DFT results

Formula	Space group	System	Method	Remark	Result
Si	No. 227	Ge on an interstitial site at the Shockley partial with a 90° angle between Burgers vector and dislocation line, Burgers vector 1/6⟨112⟩, line along ⟨110⟩, glide plane (111), core structure: glide set, with the single-period reconstruction, one defect per 15.4 Å of line	r2SCAN	not checked against measurements	ε(0/-1) − E_VBM,bulk at the core 0.52 eV; bulk defect level (+2/0) above Ev 0.42 eV
SiC	No. 186	Na interstitial at the Si core of the vacancy-type Frank partial, 4H polytype, b = 1/4[0001], u = ⟨11-20⟩, stacking-fault plane (0001), lowest-energy core model found, linear defect density 1 per 12.3 Å	r2SCAN	not checked against measurements	ε(+2/+1) − E_VBM,bulk at the core 0.70 eV; ε(+1/0) − E_VBM,bulk at the core 1.33 eV